Calculated properties

The reaction OH* + FC6H4NH2 → C6H5FN* + H2O on a-Al2O3 with an OH site density of 7.2 sites/nm² (supercell area 1.11 nm², p_gas = 10 Pa) was studied in transition-state theory on ωB97M-V//r²SCAN+rVV10 (remark: r2SCAN+rVV10 missed its lab check on sticking probabilities; one patch of a glass that a learned potential made; the slab has a lower form), where its log₁₀ of the net reaction rate per surface site (s⁻¹) at 150 °C, side reactions ignored equals -6.3, its log₁₀ of the net reaction rate per surface site (s⁻¹) at 250 °C, side reactions ignored equals -3.4, its log₁₀ of the net reaction rate per surface site (s⁻¹) at 350 °C, side reactions ignored equals -3.0 and its log₁₀ of the net reaction rate per surface site (s⁻¹) at 450 °C, side reactions ignored equals -2.8.